Calculated properties

DFT-r2SCAN gives Ba₂MgO₃ in C2/c, #15 a hole effective mass m_h* normal to the (001) plane of 2.1 m_0, a hole effective mass along the b axis of 5.2 m_0 and a hole effective mass along a of 6.2 m_0. DFT-r2SCAN gives Pt₂Ge₃ in P2₁/m, #11 a 450 nm reflectance of 53 %, a 550 nm reflectance of 54 %, a 633 nm reflectance of 56 % and a 650 nm reflectance of 57 %. DFT-r2SCAN gives CaB2S4 in R-3 a shortest B–S bond length of 1.79 angstrom and a shortest Ca–S bond length of 2.90 angstrom. DFT-r2SCAN predicts that Ga₈Ge in Fmmm, #69 has an unscreened intraband plasma energy of 9.53 eV, a lowest of the three principal unscreened plasma energies of 9.03 eV, a lowest plasmon frequency of 14.56 eV, a plasmonic figure of merit −ε′/ε″ at 633 nm of 1.8, an opaque-surface solar absorptance α_sol of 11 % and a luminous transmittance of a 10 nm thick film of 9 %. r2SCAN shifted to the HSE06 gap predicts that CsPaH₂F₈ in P-3, #147 has a long-wavelength index of refraction of 1.45, an electronic dielectric constant of 2.11, an optical constant n at 589 nm of 1.46, an optical anisotropy Δn in the long-wavelength limit of 0.034, a double refraction for 589 nm light of 0.034 and an Abbe number of 76. DFT-r2SCAN gives BaAgCuF₆ in P312, #149 a shortest Cu–F bond length of 1.91 angstrom, a shortest Ag–F bond length of 2.35 angstrom and a shortest Ba–F bond length of 2.62 angstrom. DFT-r2SCAN gives SrPd₄Cu₂Ga in R-3m, #166 an imaginary part of the dielectric constant due to interband transitions at 3 eV of 8.6 and an imaginary part of the dielectric constant due to interband transitions at 5 eV of 4.8. r2SCAN+rVV10 gives In₃Sn₂Bi₂ in Immm, #71 a DOS at E_F with SOC of 0.54 per eV per atom.